DFT results

compound & space group & theory & width of the photon-energy interval showing hyperbolic behaviour [eV] & CIE 1976 a,b chroma & lightness in CIE L*a*b* colour space & redness (a*) & CIELAB b* & smallest principal plasma frequency ħω_p [eV] \\
\hline
SrMg3Zn2 & P6/mmm & r2SCAN meta-GGA & 0.00 & 5 & 88 & 1 & 5 & 5.08 \\
rock-salt SnAs & Fm$\bar{3}$m & r2SCAN+rVV10 & 0.00 & 1 & 90 & -1 & 0.0 & 8.88 \\
Sc$_{2}$NbRu$_{3}$ & Cmmm & r2SCAN meta-GGA & 0.00 & 2 & 79 & 1 & 1 & 4.69 \\
LiPd$_{2}$Sn & Fm$\bar{3}$m & r2SCAN meta-GGA & 0.00 & 24 & 79 & 8 & 22 & 7.62 \\
Sb$_{5}$Te$_{4}$ & P$\bar{3}$m1 & r2SCAN+D4 & 0.00 & 1 & 91 & 0.00 & -1 & 3.27 \\
La4Se3S & Pm-3m & r2SCAN+rVV10 & 0.00 & 14 & 58 & 11 & 9 & 5.52 \\